Computed values

| Formula | Space group | Case | Functional | Lattice thermal conductivity κ_L [W/(m·K)] | Isotopically pure lattice thermal conductivity [W/(m·K)] | Lattice thermal conductivity at a grain size of 100 nm [W/(m·K)] | Thermal diffusivity due to phonons [mm²/s] | Volumetric heat capacity at constant volume [MJ/(m³ K)] | Anharmonic phonon linewidth as a percentage of phonon frequency (weighted by heat capacity) |
|---|---|---|---|---|---|---|---|---|---|
| Ca₆GaN₅ | P6₃/mcm, no. 193 | at T = 300 K | r²SCAN | 3.6 | 3.7 | 3.1 | 1.8 | 2.00 | 3.2 |